Calculated properties

r2SCAN run on HfZrO (P21/c) finished: C44 = 109 GPa, C55 = 96.7 GPa, C66 = 116 GPa, C15 = 5.9 GPa, C25 = -1.2 GPa, C35 = -6.5 GPa
HSE06 run on SrY(BO3)2 (C2/c) finished: theoretical bandgap = 0.00 eV
r2SCAN+rVV10 run on C₁₈H₁₂Dy₂O₁₄ (P-1, no. 2) finished: average QTAIM charge of Dy = 2.32 e, average QTAIM charge of H = 0.27 e, average QTAIM charge of C = 0.56 e, average QTAIM charge of O = -1.28 e
HSE06 run on lanthanum protactinium vanadium oxide (LaPaV₂O₈) (I-4, no. 82) finished: theoretical bandgap = 1.53 eV
r2SCAN run on Fe-Ni-Cu compound Fe₂NiCu (P4mm, no. 99) finished: magnetic moment = 1.54 Bohr magnetons per atom
r2SCAN run on MnP-type PtGe (Pnma, no. 62) finished: CIELAB lightness L* = 76, CIE 1976 a* coordinate = -1, colour coordinate b* = -4, chroma (C*_ab) = 4
r2SCAN run on W-Pd-Au compound WPd₆Au (P4/mmm, no. 123) finished: product of resistivity and electron mean free path along the least favourable axis = 80.2 ×10⁻¹⁶ Ω m²
r2SCAN run on Ta-Pd-Cu compound TaPd₂Cu₂ (C2/m, no. 12) finished: real part of the dielectric constant at a wavelength of 633 nm = 3.7, ε_2 at 633 nm = 26
r2SCAN+U run on Ca2CoIrO6 (P-1) finished: effective hole mass along a direction 22° from the a axis = 2.2 m₀, m*_h (22° off [011]) = 3.8 m₀, m*_h (2° off [01−1]) = 33 m₀
r2SCAN + SOC run on C₁₁H₁₉NO₆ (P-1, no. 2) finished: r2SCAN band gap with spin-orbit coupling = 5.15 eV
r2SCAN run on Y-Pt-Cu compound Y₄Pt₅Cu (C2/m, no. 12) finished: Fermi-level DOS projected onto Y 4d orbitals (per eV per Y atom) = 0.49, Fermi-level DOS projected onto Pt 5d orbitals (per eV per Pt atom) = 0.13, Fermi-level DOS projected onto Cu 3d orbitals (per eV per Cu atom) = 0.13
r2SCAN run on Ca2MgCu2 (Immm) finished: shear modulus of elasticity = 18.1 GPa, E = 47.4 GPa, Poisson coefficient = 0.31, density ρ = 3.35 g/cc, bulk modulus −V(∂P/∂V) = 41.3 GPa, Ranganathan–Ostoja-Starzewski anisotropy index = 0.76